formula & case & theory & remark & upper-limit log10 rate (s⁻¹) of monomer-mediated one-step unimolecular decomposition, all channels, at 100 °C & upper-limit log10 rate (s⁻¹) of monomer-mediated one-step unimolecular decomposition, all channels, at 200 °C & upper-limit log10 rate (s⁻¹) of monomer-mediated one-step unimolecular decomposition, all channels, at 300 °C & upper-limit log10 rate (s⁻¹) of monomer-mediated one-step unimolecular decomposition, all channels, at 400 °C \\
\hline
gaseous CuCl & 10 Pa in 100 Pa of N2 & unimolecular rate theory on PBE0-D3(BJ) & the same calculation in ωB97M-V missed its lab check on main-group rates; the vapour is mostly oligomers, which may decompose faster; faster routes may be missing & -60.6 & -44.6 & -34.2 & -27.0 \\
gaseous NiCl2 & 10 Pa in 100 Pa of N2 & unimolecular rate theory on ωB97M-V//PBE0-D3(BJ) & this method missed its lab check on main-group rates; the vapour is mostly oligomers, which may decompose faster; faster routes may be missing & -42.2 & -29.8 & -21.9 & -16.8 \\